Calculated properties

Task: estimate the HISS result for V_O near the SiO₂/Si₀.₅Ge₀.₅(001) interface, Si₀.₅Ge₀.₅ strained to Si (a-SiO₂ side, 2.1 Å from interface 2, site with 2 Si nearest neighbors) (remark: one site in one model; shallow levels aren't counted).
Answer: stable charge across the gap of Si0.5Ge0.5 0.00 e

Q: What does DFT-HSE06 give for a Si DB (Ge, O and Si back bonds) + H near the interface of HfO₂/SiO₂ with Si₀.₅Ge₀.₅(001) pseudomorphic to Si (interface 4: lower (001) face of Si₀.₅Ge₀.₅ abutting SiO₂, 0.4 Å into Si₀.₅Ge₀.₅) (remark: one site in one model; shallow levels aren't counted; a lower structure may be missing)?
A: The stable charge across the gap of Si0.5Ge0.5 is 0.00 e.